Hf (space group P6₃/mmc, hexagonal), Be diffusion by exchange with a vacancy, on Hf's site, paired with a vacancy of Hf
functional: r2SCAN meta-GGA
magnetic moment of Be (in the lowest state): 0 μB
relaxation volume (in the lowest state): -19.3 Å³
shortest Be-Hf distance (in the lowest state): 2.96 Å